First-principles data

formula	symmetry	method	result
tetragonal Sc5AuSe4	I4/m	DFT (r2SCAN)	EFG tensor eigenvalue Vzz for Au -14.0 ×10²¹ V/m²; Au quadrupolar asymmetry parameter ηQ 0.00; Au quadrupolar coupling constant CQ (absolute value) 185 MHz; highest Au NQR frequency 92.4 MHz
monoclinic Ir3AgO9	P2_1/m	DFT (r2SCAN)	EFG tensor eigenvalue Vzz for Ag 2.38 ×10²¹ V/m²; Ag quadrupolar asymmetry parameter ηQ 0.03
tetragonal Os2SrLi2O7	I4/mmm	DFT (r2SCAN)	EFG tensor eigenvalue Vzz for Os -7.03 ×10²¹ V/m²; Os quadrupolar asymmetry parameter ηQ 0.00; Os quadrupolar coupling constant CQ (absolute value) 146 MHz; highest Os NQR frequency 73.1 MHz
rhombohedral Ir3MgB	R-3m	DFT (r2SCAN)	EFG tensor eigenvalue Vzz for Ir -21.9 ×10²¹ V/m²; Ir quadrupolar asymmetry parameter ηQ 0.71
orthorhombic IrY4Ge3	Pmm2	DFT (r2SCAN)	EFG tensor eigenvalue Vzz for Ir 20.8 ×10²¹ V/m²; Ir quadrupolar asymmetry parameter ηQ 0.80; Ir quadrupolar coupling constant CQ (absolute value) 411 MHz; highest Ir NQR frequency 227 MHz
tetragonal IrNi2Mn	P4/mmm	DFT (r2SCAN)	EFG tensor eigenvalue Vzz for Ir -3.46 ×10²¹ V/m²; Ir quadrupolar asymmetry parameter ηQ 0.00; Ir quadrupolar coupling constant CQ (absolute value) 68.3 MHz; highest Ir NQR frequency 34.2 MHz
orthorhombic Al8CuIr2	Immm	DFT (r2SCAN)	EFG tensor eigenvalue Vzz for Ir 5.44 ×10²¹ V/m²; Ir quadrupolar asymmetry parameter ηQ 0.52; Ir quadrupolar coupling constant CQ (absolute value) 107 MHz; highest Ir NQR frequency 56.1 MHz
tetragonal Zn2AuMg5	I4/mcm	DFT (r2SCAN)	EFG tensor eigenvalue Vzz for Au 9.06 ×10²¹ V/m²; Au quadrupolar asymmetry parameter ηQ 0.00; Au quadrupolar coupling constant CQ (absolute value) 120 MHz; highest Au NQR frequency 59.9 MHz